Calculated properties

crystal & system & method & result \\
\hline
transition state of the gas-phase silylation Pt(CH3)3Cp + Si2H6 → Pt(SiH3)(CH3)2Cp + SiH3CH3 & singlet path & ωB97X-D3(BJ) & bond-breaking Pt···C distance 2.09 angstrom; MBO of the breaking Pt–C bond 0.90; r_Si–Si (bond being broken) 2.54 angstrom; breaking-bond Si-Si bond order (Mayer) 0.54; length of the developing platinum–silicon bond 2.39 angstrom; Pt–Si Mayer bond order (forming bond) 0.59 \\
reactant complex of the gas-phase ligand exchange Pt(CH3)3Cp + BH3 → PtH(CH3)2Cp + BH2CH3 & singlet & ωB97X-D3(BJ) & platinum–carbon distance for the bond that the reaction cleaves 2.02 angstrom; Pt-C Mayer bond order (bond broken by the reaction) 1.01; boron–hydrogen distance for the bond that the reaction cleaves 1.29 angstrom; B-H Mayer bond order (bond broken by the reaction) 0.58; r(Pt–H) for the bond made in the reaction 1.77 angstrom; Mayer bond order of the Pt–H bond formed in the reaction 0.33 \\
the transition state of the gas-phase protolysis Pt(MeCp)(CH3)3 + CH3OH → Pt(CH3O)(CH3)3 + MeCpH & singlet path; MeCpH: 1-methylcyclopentadiene & ωB97X-D3(BJ) & bond-breaking Pt···C distance 2.41 angstrom; MBO of the breaking Pt–C bond 0.61; bond-breaking H···O distance 1.43 angstrom; MBO of the breaking H–O bond 0.23; length of the developing platinum–oxygen bond 2.11 angstrom; Pt–O Mayer bond order (forming bond) 0.41 \\
transition state of the gas-phase silylation Pt(CH3)2(cod) + Si2H6 → Pt(SiH3)(CH3)(cod) + SiH3CH3 & singlet path, step 2 of 2; cod: 1,5-cyclooctadiene & ωB97X-D3(BJ) & platinum–carbon distance for the bond that the reaction cleaves 2.33 angstrom; Pt-C Mayer bond order (bond broken by the reaction) 0.38; d(Si–Si) of the breaking bond 3.68 angstrom; Mayer bond order of the breaking Si–Si bond 0.02; r(Pt–Si) for the bond made in the reaction 2.33 angstrom; Mayer bond order of the Pt–Si bond formed in the reaction 0.96 \\
ligand-exchange pathway from Pt(CH$_{2}$CHCH$_{2}$)$_{2}$ + SiH$_{2}$Cl$_{2}$ to Pt(CH$_{2}$CHCH$_{2}$)Cl + SiH$_{2}$ClCH$_{2}$CHCH$_{2}$ in the gas phase & - & ωB97X-D3(BJ) & Pt–C interatomic distance for the bond that reacts in the first reactant 2.11 angstrom; Mayer bond order of the reacting Pt-C bond in the first reactant 1.77; Pt Hirshfeld charge (first reactant) 0.27 e; r(Si-Cl) for the reacting bond of reactant 2 2.04 angstrom; Mayer bond order (MBO) of the reactive Si–Cl bond in the second reactant 1.18; charge on the silicon centre in the second reactant by Hirshfeld partitioning 0.35 e \\
the reactant complex of the gas-phase ligand exchange Pt(CH2CHCH2)2 + Zn(C2H5)2 → Pt(CH2CHCH2)(C2H5) + Zn(CH2CHCH2)(C2H5) & singlet & ωB97X-D3(BJ) & platinum–carbon distance for the bond that the reaction cleaves 2.13 angstrom; Pt-C Mayer bond order (bond broken by the reaction) 1.80; zinc–carbon distance for the bond that the reaction cleaves 1.97 angstrom; Zn-C Mayer bond order (bond broken by the reaction) 0.96; r(Pt–C) for the bond made in the reaction 3.53 angstrom; Mayer bond order of the Pt–C bond formed in the reaction 0.00 \\
product complex of the gas-phase ligand exchange Pt(MeCp)(CH3)3 + AlH(CH3)2 → PtH(MeCp)(CH3)2 + Al(CH3)3 & singlet & ωB97X-D3(BJ) & platinum–carbon distance for the bond that the reaction cleaves 3.80 angstrom; Pt-C Mayer bond order (bond broken by the reaction) 0.00; aluminum–hydrogen distance for the bond that the reaction cleaves 2.03 angstrom; Al-H Mayer bond order (bond broken by the reaction) 0.17; r(Pt–H) for the bond made in the reaction 1.56 angstrom; Mayer bond order of the Pt–H bond formed in the reaction 0.69 \\
the gas-phase protolysis Pt(CH3)2(cod) + HCOOH → Pt(HCOO)(CH3)(cod) + CH4 & cod: 1,5-cyclooctadiene & ωB97X-D3(BJ) & Pt–C interatomic distance for the bond that reacts in the first reactant 2.06 angstrom; Mayer bond order of the reacting Pt-C bond in the first reactant 0.93; Pt Hirshfeld charge (first reactant) 0.36 e; r(H-O) for the reacting bond of reactant 2 0.97 angstrom; Mayer bond order (MBO) of the reactive H–O bond in the second reactant 0.95 \\
gas-phase ligand exchange Pt(MeCp)(CH3)3 + SiH2I2 → Pt(MeCp)(CH3)2I + SiH2ICH3 & - & ωB97X-D3(BJ) & Pt–C interatomic distance for the bond that reacts in the first reactant 2.05 angstrom; Mayer bond order of the reacting Pt-C bond in the first reactant 0.95; Pt Hirshfeld charge (first reactant) 0.49 e; r(Si-I) for the reacting bond of reactant 2 2.41 angstrom; Mayer bond order (MBO) of the reactive Si–I bond in the second reactant 1.18; charge on the silicon centre in the second reactant by Hirshfeld partitioning 0.24 e \\
Pt(CH$_{2}$CHCH$_{2}$)$_{2}$ + CH$_{3}$OH → Pt(CH$_{2}$CHCH$_{2}$)(CH$_{3}$O) + CH$_{3}$CHCH$_{2}$ TS (protolysis, gas phase) & singlet path & ωB97X-D3(BJ) & bond-breaking Pt···C distance 2.21 angstrom; MBO of the breaking Pt–C bond 0.75; bond-breaking H···O distance 1.26 angstrom; MBO of the breaking H–O bond 0.37; length of the developing platinum–oxygen bond 2.06 angstrom; Pt–O Mayer bond order (forming bond) 0.45 \\
product complex of the gas-phase protolysis Pt(MeCp)(CH3)3 + HCl → Pt(CH3)3Cl + MeCpH & singlet; MeCpH: 1-methylcyclopentadiene & ωB97X-D3(BJ) & platinum–carbon distance for the bond that the reaction cleaves 2.46 angstrom; Pt-C Mayer bond order (bond broken by the reaction) 0.47; hydrogen–chlorine distance for the bond that the reaction cleaves 5.09 angstrom; H-Cl Mayer bond order (bond broken by the reaction) 0.00; r(Pt–Cl) for the bond made in the reaction 2.38 angstrom; Mayer bond order of the Pt–Cl bond formed in the reaction 0.68 \\
gas-phase insertion Pt(CH3)2(cod) + SiF2 → Pt(SiF2CH3)(CH3)(cod) & cod: 1,5-cyclooctadiene & ωB97X-D3(BJ) & Pt–C interatomic distance for the bond that reacts in the first reactant 2.06 angstrom; Mayer bond order of the reacting Pt-C bond in the first reactant 0.93; Pt Hirshfeld charge (first reactant) 0.36 e \\
reactant complex of the gas-phase ligand exchange Pt(CH3)2(cod) + AlH3 → PtH(CH3)(cod) + AlH2(CH3) & singlet; cod: 1,5-cyclooctadiene & ωB97X-D3(BJ) & platinum–carbon distance for the bond that the reaction cleaves 2.05 angstrom; Pt-C Mayer bond order (bond broken by the reaction) 0.97; aluminum–hydrogen distance for the bond that the reaction cleaves 1.61 angstrom; Al-H Mayer bond order (bond broken by the reaction) 0.89; r(Pt–H) for the bond made in the reaction 3.19 angstrom; Mayer bond order of the Pt–H bond formed in the reaction 0.04 \\
the gas-phase protolysis Pt(MeCp)(CH3)3 + N2H4 → Pt(NH2NH)(MeCp)(CH3)2 + CH4 & - & ωB97X-D3(BJ) & Pt–C interatomic distance for the bond that reacts in the first reactant 2.05 angstrom; Mayer bond order of the reacting Pt-C bond in the first reactant 0.95; Pt Hirshfeld charge (first reactant) 0.49 e; r(H-N) for the reacting bond of reactant 2 1.02 angstrom; Mayer bond order (MBO) of the reactive H–N bond in the second reactant 0.99 \\
gaseous PtMe3⁺ & singlet, cation of: trimethylplatinum & ωB97X-D3(BJ) & Pt–C distance (center to ligand) 1.988 angstrom; C-Pt-C bond angle 99 degrees \\
product complex of the gas-phase protolysis Pt(MeCp)(CH3)3 + HCOOH → Pt(HCOO)(CH3)3 + MeCpH & singlet; MeCpH: 1-methylcyclopentadiene & ωB97X-D3(BJ) & platinum–carbon distance for the bond that the reaction cleaves 2.54 angstrom; Pt-C Mayer bond order (bond broken by the reaction) 0.45; hydrogen–oxygen distance for the bond that the reaction cleaves 4.07 angstrom; H-O Mayer bond order (bond broken by the reaction) 0.00; r(Pt–O) for the bond made in the reaction 2.24 angstrom; Mayer bond order of the Pt–O bond formed in the reaction 0.59 \\
intermediate of the gas-phase ligand exchange Pt(MeCp)(CH3)3 + AlH(CH3)2 → PtH(MeCp)(CH3)2 + Al(CH3)3 & singlet, with both the old and the new bonds & ωB97X-D3(BJ) & platinum–carbon distance for the bond that the reaction cleaves 2.19 angstrom; Pt-C Mayer bond order (bond broken by the reaction) 0.56; aluminum–hydrogen distance for the bond that the reaction cleaves 1.75 angstrom; Al-H Mayer bond order (bond broken by the reaction) 0.41; r(Pt–H) for the bond made in the reaction 1.71 angstrom; Mayer bond order of the Pt–H bond formed in the reaction 0.47 \\
gaseous Pt(CO)2(OH2) & name: aquadicarbonylplatinum & ωB97X-D3(BJ) & Pt–C distance (center to ligand) 1.891 angstrom; Pt–O distance (center to ligand) 2.603 angstrom; C-Pt-C bond angle 140 degrees; ∠C–Pt–O 110 degrees \\
reactant complex of the gas-phase ligand exchange Pt(MeCp)(CH3)3 + Al(CH3)2Cl → Pt(MeCp)(CH3)2Cl + Al(CH3)3 & singlet & ωB97X-D3(BJ) & platinum–carbon distance for the bond that the reaction cleaves 2.08 angstrom; Pt-C Mayer bond order (bond broken by the reaction) 0.94; aluminum–chlorine distance for the bond that the reaction cleaves 2.18 angstrom; Al-Cl Mayer bond order (bond broken by the reaction) 0.97; r(Pt–Cl) for the bond made in the reaction 4.04 angstrom; Mayer bond order of the Pt–Cl bond formed in the reaction 0.00 \\
gas-phase protolysis Pt(MeCp)(CH3)3 + HI → Pt(MeCp)(CH3)2I + CH4 & - & ωB97X-D3(BJ) & Pt–C interatomic distance for the bond that reacts in the first reactant 2.05 angstrom; Mayer bond order of the reacting Pt-C bond in the first reactant 0.95; Pt Hirshfeld charge (first reactant) 0.49 e; r(H-I) for the reacting bond of reactant 2 1.61 angstrom; Mayer bond order (MBO) of the reactive H–I bond in the second reactant 0.99 \\
product complex of the gas-phase silylation Pt(CH3)3Cp + SiH4 → Pt(SiH3)(CH3)3 + CpH & singlet & ωB97X-D3(BJ) & platinum–carbon distance for the bond that the reaction cleaves 2.31 angstrom; Pt-C Mayer bond order (bond broken by the reaction) 0.77; hydrogen–silicon distance for the bond that the reaction cleaves 4.48 angstrom; H-Si Mayer bond order (bond broken by the reaction) 0.00; r(Pt–Si) for the bond made in the reaction 2.31 angstrom; Mayer bond order of the Pt–Si bond formed in the reaction 0.80 \\
the transition state of the gas-phase protolysis Pt(MeCp)(CH3)3 + HCOOH → Pt(HCOO)(CH3)3 + MeCpH & singlet path; MeCpH: 1-methylcyclopentadiene & ωB97X-D3(BJ) & bond-breaking Pt···C distance 2.38 angstrom; MBO of the breaking Pt–C bond 0.69; bond-breaking H···O distance 1.23 angstrom; MBO of the breaking H–O bond 0.44; length of the developing platinum–oxygen bond 2.20 angstrom; Pt–O Mayer bond order (forming bond) 0.33 \\
gas-phase ligand exchange Pt(CH3)2(cod) + Si2H6 → PtH(CH3)(cod) + CH3SiH2SiH3 & cod: 1,5-cyclooctadiene & ωB97X-D3(BJ) & Pt–C interatomic distance for the bond that reacts in the first reactant 2.06 angstrom; Mayer bond order of the reacting Pt-C bond in the first reactant 0.93; Pt Hirshfeld charge (first reactant) 0.36 e; r(Si-H) for the reacting bond of reactant 2 1.49 angstrom; Mayer bond order (MBO) of the reactive Si–H bond in the second reactant 0.95; Hirshfeld charge of the reacting Si atom in the second reactant 0.2 e \\
gaseous PtMe2(PMe3)2 & - & PBE0-D3(BJ) & Pt-C bond length (central atom to ligand) 2.095 angstrom; Pt-P bond length (central atom to ligand) 2.267 angstrom; intrinsic atomic orbital charge on the central Pt 0.33 e; Q$_{Bader}$ of the central Pt 0.01 e \\